DFT results

At the r2SCAN+rVV10 level, AgCd$_{2}$GaSe$_{4}$ (space group I$\bar{4}$2m, tetragonal) shows an rms vibrational amplitude of silver in the c direction at 298 K of 0.194 Å, an rms displacement of Ag perpendicular to c at 298 K of 0.181 Å, an rms vibrational amplitude of cadmium in the c direction at 298 K of 0.150 Å, an rms displacement of Cd perpendicular to c at 298 K of 0.147 Å, an rms vibrational amplitude of gallium in the c direction at 298 K of 0.113 Å and an rms displacement of Ga perpendicular to c at 298 K of 0.118 Å.
According to r2SCAN+rVV10, ordered Cs$_{0.2}$K$_{0.8}$I (space group Immm, orthorhombic) has a u$_{rms}$(I) along a at 298 K of 0.188 Å, an rms vibrational amplitude of I in the b direction at 298 K of 0.191 Å and an rms vibrational amplitude of iodine in the c direction at 298 K of 0.185 Å.
At the DFT-r2SCAN level, MgZn2BeO4 (space group I-42m) shows an rms vibrational amplitude of oxygen in the c direction at 298 K of 0.078 Å and an rms displacement of O perpendicular to c at 298 K of 0.073 Å.
According to DFT-r2SCAN, MgBeS$_{2}$ (space group I$\bar{4}$2d, tetragonal) has an rms vibrational amplitude of magnesium in the c direction at 298 K of 0.109 Å, an rms displacement of Mg perpendicular to c at 298 K of 0.096 Å, an rms vibrational amplitude of beryllium in the c direction at 298 K of 0.098 Å, an rms displacement of Be perpendicular to c at 298 K of 0.096 Å, an rms vibrational amplitude of sulfur in the c direction at 298 K of 0.092 Å and an rms displacement of S perpendicular to c at 298 K of 0.085 Å.
At the DFT-r2SCAN level, Ca2YAgS4 (space group P2/m) shows a u$_{rms}$(Y) along a at 298 K of 0.085 Å, an rms vibrational amplitude of Y in the b direction at 298 K of 0.083 Å, an rms vibrational amplitude of yttrium in the c direction at 298 K of 0.099 Å, a u$_{rms}$(S) along a at 298 K of 0.092 Å, an rms vibrational amplitude of S in the b direction at 298 K of 0.093 Å and an rms vibrational amplitude of sulfur in the c direction at 298 K of 0.093 Å.
According to r2SCAN+rVV10, CuZn(OH)3Cl (space group P21/m) has a u$_{rms}$(Cu) along a at 298 K of 0.084 Å, an rms vibrational amplitude of Cu in the b direction at 298 K of 0.090 Å, an rms vibrational amplitude of copper in the c direction at 298 K of 0.124 Å, a u$_{rms}$(Zn) along a at 298 K of 0.092 Å, an rms vibrational amplitude of Zn in the b direction at 298 K of 0.084 Å and an rms vibrational amplitude of zinc in the c direction at 298 K of 0.135 Å.
At the r2SCAN+rVV10 level, Tl2Au2P2Se6 (space group C2/m) shows a u$_{rms}$(Tl) along a at 298 K of 0.202 Å, an rms vibrational amplitude of Tl in the b direction at 298 K of 0.231 Å, an rms vibrational amplitude of thallium in the c direction at 298 K of 0.190 Å, a u$_{rms}$(Au) along a at 298 K of 0.156 Å, an rms vibrational amplitude of Au in the b direction at 298 K of 0.163 Å and an rms vibrational amplitude of gold in the c direction at 298 K of 0.126 Å.
At the r2SCAN+rVV10 level, Sb4Se3 (space group R-3m) shows an rms vibrational amplitude of antimony in the c direction at 298 K of 0.171 Å, an rms displacement of Sb perpendicular to c at 298 K of 0.114 Å, an rms vibrational amplitude of selenium in the c direction at 298 K of 0.142 Å and an rms displacement of Se perpendicular to c at 298 K of 0.106 Å.